Computed values

Formula, Case, Theory, Remark, Result
bare W(110), "reaction Mo(NtBu)2(NMe2)2 → Mo(NtBu)2(NMe2)* + NMe2* (Mo(NtBu)2(NMe2)2 = bis(tert-butylimido)bis(dimethylamido)molybdenum) at a full inhibitor layer of acetic acid (bound by AcOH → C2H3O2* + ½ H2; 7.4 per nm²), 1.48 nm² cell, gas at 10 Pa", transition-state theory on r2SCAN+rVV10, "not checked against measurements; from a constrained structure, not a true saddle; the inhibitors move aside, over an unknown barrier; with estimated vibrations", "Arrhenius activation energy of the reaction from the adsorbed state at 250 °C 7.14 eV; log10 of the prefactor of the reaction from the adsorbed state in s⁻¹ at 250 °C 9.3; lg(k/s⁻¹) for the reaction starting from the adsorbed state, 250 °C -59.5; log10 of the fraction of impinging molecules that react at 250 °C -73.7"
bare C54 TiSi2(001) surface, "reaction HfI4 → HfI3* + I*, in-plane cell area 1.57 nm², pressure of the gas 10 Pa", transition-state theory on r2SCAN+rVV10, this method missed its lab check on sticking probabilities; other bonds change too; the saddle may be that of another motion; the slab has a lower form, "Arrhenius activation energy of the reaction from the adsorbed state at 250 °C 0.57 eV; log10 of the prefactor of the reaction from the adsorbed state in s⁻¹ at 250 °C 12.9; lg(k/s⁻¹) for the reaction starting from the adsorbed state, 250 °C 7.4; log10 of the backward rate constant (s⁻¹) at 250 °C 9.5; log10(forward TOF / s⁻¹) at 250 °C, without the back reaction 3.9"
bare Ru(0001) surface, "reaction [C4H9S]* + HfI4 → I* + [C4H9S]HfI3 at a full inhibitor layer of butanethiol (bound by BuSH → C4H9S* + ½ H2; 5.7 per nm²), less one molecule per cell,, in-plane cell area 1.57 nm², pressure of the gas 10 Pa", transition-state theory on optB88-vdW//r2SCAN+rVV10, "not checked against measurements; a lower path may exist; from a constrained structure, not a true saddle; the top may be a constrained point on the way into the layer; with estimated vibrations", "Arrhenius activation energy of the reaction from the adsorbed state at 250 °C 2.03 eV; lg(k/s⁻¹) for the reaction starting from the adsorbed state, 250 °C -6.8; log10 of the fraction of impinging molecules that react at 250 °C -16.4"
amorphous SiO2 with 4.1 OH/nm², "reaction O-H* + Hf(OiPr)4 → O-Hf(OiPr)3* + iPrOH (Hf(OiPr)4 = tetraisopropoxohafnium) at a full inhibitor layer of acetic acid (bound by AcOH + OH* → C2H3O2* + H2O; 3.4 per nm²), less one molecule per cell,, in-plane cell area 1.45 nm², pressure of the gas 10 Pa", transition-state theory on ωB97M-V//r2SCAN+rVV10, not checked against measurements; an unconfirmed saddle; one patch of a glass that a learned potential made; the slab has a lower form; with estimated vibrations, "Arrhenius activation energy of the reaction from the adsorbed state at 250 °C 0.82 eV; lg(k/s⁻¹) for the reaction starting from the adsorbed state, 250 °C 5.2; log10 of the backward rate constant (s⁻¹) at 250 °C 5.4; log10 of the fraction of impinging molecules that react at 250 °C 0.0"
amorphous Al2O3 with 7.2 OH/nm², "reaction O-H* + Mo(MeCp)(CO)2(NO) → O-Mo(CO)2(NO)* + MeCpH (Mo(MeCp)(CO)2(NO) = dicarbonyl(methylcyclopentadienyl)(nitrosyl)molybdenum), in-plane cell area 1.11 nm², pressure of the gas 10 Pa", transition-state theory on r2SCAN+rVV10, this method missed its lab check on sticking probabilities; a higher saddle may lie on the way; crowded by its periodic images; one patch of a glass that a learned potential made; the slab has a lower form; with estimated vibrations, "Arrhenius activation energy of the reaction from the adsorbed state at 250 °C 1.17 eV; log10 of the prefactor of the reaction from the adsorbed state in s⁻¹ at 250 °C 12.3; lg(k/s⁻¹) for the reaction starting from the adsorbed state, 250 °C 1.1; log10 of the backward rate constant (s⁻¹) at 250 °C 10.8; log10 of the fraction of impinging molecules that react at 250 °C -8.9"
bare Cu(111) surface, "reaction RuCp2 → C10H9Ru* + H* (by C-H scission; RuCp2 = bis(cyclopentadienyl)ruthenium) at a full inhibitor layer of aniline (bound by aniline → C6H6N* + ½ H2; 5.4 per nm²), in-plane cell area 1.48 nm², pressure of the gas 10 Pa", transition-state theory on r2SCAN+rVV10, "not checked against measurements; a surface atom is drawn up, over an unknown barrier; from a constrained structure, not a true saddle; with estimated vibrations", "Arrhenius activation energy of the reaction from the adsorbed state at 250 °C 3.34 eV; log10 of the prefactor of the reaction from the adsorbed state in s⁻¹ at 250 °C 12.7; lg(k/s⁻¹) for the reaction starting from the adsorbed state, 250 °C -19.4; log10 of the fraction of impinging molecules that react at 250 °C -32.4"
amorphous HfO2 with 6.7 OH/nm², "reaction OH* + Si(nBu)(OH)3 → C4H11O3Si* + H2O (Si(nBu)(OH)3 = butyltrihydroxysilane), in-plane cell area 1.19 nm², pressure of the gas 10 Pa", transition-state theory on rev-vdW-DF2//r2SCAN+rVV10, this method missed its lab check on sticking probabilities; a lower path may exist; one patch of a glass that a learned potential made; with estimated vibrations, "Arrhenius activation energy of the reaction from the adsorbed state at 250 °C 0.41 eV; lg(k/s⁻¹) for the reaction starting from the adsorbed state, 250 °C 8.8; log10 of the backward rate constant (s⁻¹) at 250 °C 8.0; log10 of the fraction of impinging molecules that react at 250 °C 0.0"
"unpassivated, adsorbate-free p(2x2) Si(100) with asymmetric surface dimers", "reaction AsH3 → AsH2* + H*, in-plane cell area 1.18 nm², pressure of the gas 10 Pa", transition-state theory on rev-vdW-DF2//r2SCAN+rVV10, this method missed its lab check on sticking probabilities; a lower path may exist, "Arrhenius activation energy of the reaction from the adsorbed state at 250 °C 0.17 eV; lg(k/s⁻¹) for the reaction starting from the adsorbed state, 250 °C 10.8; log10 of the backward rate constant (s⁻¹) at 250 °C 0.2; log10 of the fraction of impinging molecules that react at 250 °C 0.0"
bare Mo(110) surface, "reaction Hf(NMe2)4 → C8H23HfN4* + H* (by C-H scission; Hf(NMe2)4 = tetrakis(dimethylamido)hafnium) at a full inhibitor layer of butanal (bound by butanal → C4H7O* + ½ H2; 5.9 per nm²), in-plane cell area 1.54 nm², pressure of the gas 10 Pa", transition-state theory on r2SCAN+rVV10, not checked against measurements; a higher saddle may lie on the way; with estimated vibrations, "Arrhenius activation energy of the reaction from the adsorbed state at 250 °C 2.80 eV; log10 of the prefactor of the reaction from the adsorbed state in s⁻¹ at 250 °C 9.1; lg(k/s⁻¹) for the reaction starting from the adsorbed state, 250 °C -17.8; log10 of the fraction of impinging molecules that react at 250 °C -32.2"
a-Si3N4 with 4.3 NH2/nm² and 4.3 NH/nm², "reaction Si(nBu)(OH)3 → C4H11O3Si* + H* (by O-H scission, opening one of the surface's Si-N bonds; Si(nBu)(OH)3 = butyltrihydroxysilane), in-plane cell area 1.16 nm², pressure of the gas 10 Pa", transition-state theory on ωB97M-V//r2SCAN+rVV10, r2SCAN+rVV10 missed its lab check on sticking probabilities; crowded by its periodic images; its edge-sharing tetrahedra may be unusually reactive; one patch of a glass that a learned potential made; the slab has a lower form, "Arrhenius activation energy of the reaction from the adsorbed state at 250 °C 1.07 eV; lg(k/s⁻¹) for the reaction starting from the adsorbed state, 250 °C 2.0; log10 of the backward rate constant (s⁻¹) at 250 °C -2.7; log10(forward TOF / s⁻¹) at 250 °C, without the back reaction -1.2"
bare TiN(100) slab, "reaction GaCl3 → GaCl2* + Cl*, in-plane cell area 1.16 nm², pressure of the gas 10 Pa", transition-state theory on optB88-vdW//r2SCAN+rVV10, r2SCAN+rVV10 missed its lab check on sticking probabilities; a higher saddle may lie on the way; other bonds change too; the adsorbed molecule has a nearly broken bond; the saddle may be that of another motion, "Arrhenius activation energy of the reaction from the adsorbed state at 250 °C 0.50 eV; lg(k/s⁻¹) for the reaction starting from the adsorbed state, 250 °C 7.0; log10(forward TOF / s⁻¹) at 250 °C, without the back reaction 4.2"
bare Co(0001), "reaction CoCp2 → C10H9Co* + H* (by C-H scission; CoCp2 = bis(cyclopentadienyl)cobalt) at a full inhibitor layer of aniline (bound by aniline → C6H6N* + ½ H2; 2.0 per nm²), 1.47 nm² cell, gas at 10 Pa", transition-state theory on r2SCAN+rVV10, "not checked against measurements; an unconfirmed saddle; the inhibitors move aside, over an unknown barrier; with estimated vibrations", "Arrhenius activation energy of the reaction from the adsorbed state at 250 °C 0.88 eV; log10 of the prefactor of the reaction from the adsorbed state in s⁻¹ at 250 °C 11.2; lg(k/s⁻¹) for the reaction starting from the adsorbed state, 250 °C 2.7; log10 of the fraction of impinging molecules that react at 250 °C -7.8"
amorphous Ta2O5 with 4.7 OH/nm², "reaction [C2H5O]* + HfCl4 → Cl* + [C2H5O]HfCl3 at a full inhibitor layer of ethanol (bound by EtOH + OH* → C2H5O* + H2O; 4.7 per nm²), in-plane cell area 1.27 nm², pressure of the gas 10 Pa", transition-state theory on rev-vdW-DF2//r2SCAN+rVV10, "not checked against measurements; from a constrained structure, not a true saddle; one patch of a glass that a learned potential made; the products lie above the transition state; the slab has a lower form; the top may be a constrained point on the way into the layer; with estimated vibrations", "Arrhenius activation energy of the reaction from the adsorbed state at 250 °C 0.27 eV; lg(k/s⁻¹) for the reaction starting from the adsorbed state, 250 °C 9.5; log10 of the fraction of impinging molecules that react at 250 °C -4.4"
amorphous TiO2 with 4.1 OH sites per square nanometer on which Ru(PhEt)(Et-chd) has chemisorbed by Ru-O bond formation and H transfer from surface O-H to the Et-chd ligand, "reaction Ru(PhEt)(Et-chd·H)* + H2 → Ru(Et-chd·H)(H2)* + PhEt (with the co-reactant's H-H bond parted), in-plane cell area 1.46 nm², pressure of the gas 10 Pa", transition-state theory on optB88-vdW//r2SCAN+rVV10, "not checked against measurements; a lower path may exist; from a constrained structure, not a true saddle; one patch of a glass that a learned potential made; the precursor's own reaction is doubtful; with estimated vibrations", "Arrhenius activation energy of the reaction from the adsorbed state at 250 °C 0.56 eV; lg(k/s⁻¹) for the reaction starting from the adsorbed state, 250 °C 6.2; log10 of the fraction of impinging molecules that react at 250 °C -7.7"